(111) face of germanium capped with hydrogen atoms, reaction SiHCl3(g) + H* → SiHCl2* + HCl(g) (exchange with a surface group; the two bonds swap partners) at a surface Ge atom, 1.25 nm² cell
functional: RPBE//r²SCAN+rVV10
remark: not checked against measurements
precursor-state adsorption energy before reaction (negative = bound): 0.20 eV
ΔE_rxn from the separated reactants to the separated products: 0.80 eV
reaction energy from separated reactants to adsorbed products, before desorption: 0.86 eV
desorption energy E_des (gaseous product): -0.06 eV

SiO2(101) surface (α-cristobalite) bearing 4.9 OH/nm² as single silanols, reaction O-H* + SiMe3(NEt2) → O-SiMe2(NEt2)* + CH4 (first ligand exchange), 1.63 nm² cell
functional: ωB97M-V//r²SCAN+rVV10
remark: not checked against measurements
precursor-state adsorption energy before reaction (negative = bound): -0.96 eV
ΔE_rxn from the separated reactants to the separated products: -1.90 eV
reaction energy for the lowest-energy site found, between separated reactants and separated products: -2.04 eV
reaction energy from separated reactants to adsorbed products, before desorption: -2.12 eV
desorption energy E_des (gaseous product): 0.22 eV

otherwise Cl-covered Si(001)-2×1, reaction Ge2H6(g) → GeH3* + GeH3* (dissociative adsorption) at the two atoms of one dimer (bare Si and bare Si), 2.36 nm² cell
functional: r²SCAN+rVV10
remark: not checked against measurements
precursor-state adsorption energy before reaction (negative = bound): -0.78 eV
overall reaction energy, from the separated reactants to the product: -2.67 eV

monoclinic HfO2(001) after amination, with 3.8 bridging NH2 and 3.8 bridging OH per nm², etch step *Hf + *OH + HBr(g) → *Hf-Br + H2O(g) (HBr turning OH into H2O), 1.06 nm² cell
functional: ωB97M-V//r²SCAN+rVV10
remark: not checked against measurements; the surface is metastable, as it has a lower form
adsorption energy of the unreacted molecule (negative = exothermic): -0.23 eV

otherwise H-covered Si(001)-2×1 with rebonded SB steps, reaction Si2H6(g) → SiH3* + SiH3* (dissociative adsorption; SiH3 goes to the Si atom and SiH3 to the Ge atom) at two neighbouring rebonded atoms at a step's foot (bare Si and bare Ge), 4.73 nm² cell
functional: RPBE//r²SCAN+rVV10
remark: not checked against measurements
precursor-state adsorption energy before reaction (negative = bound): -0.02 eV
overall reaction energy, from the separated reactants to the product: -1.84 eV